{"formula": "tetragonal (P42/nmc) Hf0.5Zr0.5O2 with Lu on 6.25% of the cation sites and compensating vacancies on 1.56% of the O sites", "case": "clamped to the polar phase's (001) plane at +2% biaxial strain, in its own lowest orientation, one quasi-random Hf15Zr15Lu2O63 cell", "xc": "r²SCAN+rVV10", "remark": "the tetragonal cell is distorted, and is tetragonal only on average", "effective coordination number of Lu": 6.7, "mean bond length of Lu [Å]": 2.236, "effective coordination number of Hf": 6.4, "mean bond length of Hf [Å]": 2.115, "effective coordination number of Zr": 6.4, "mean bond length of Zr [Å]": 2.129}
{"formula": "monoclinic P21/c HfO2 co-doped with Lu (12.5%) and Nb (12.5%) on the cation sublattice", "case": "zero external stress, random alloy modelled by one Hf24Lu4Nb4O64 SQS", "xc": "r²SCAN+rVV10", "effective coordination number of Lu": 6.7, "mean bond length of Lu [Å]": 2.210, "effective coordination number of Hf": 6.7, "mean bond length of Hf [Å]": 2.126, "effective coordination number of Nb": 6.4, "mean bond length of Nb [Å]": 2.041}